## gaseous Sc(OEt)3, name: triethoxoscandium
ωB97X-D3(BJ) results
Sc Hirshfeld charge: 0.81 e
stockholder (Hirshfeld) charge on each ethoxo ligand: -0.27 e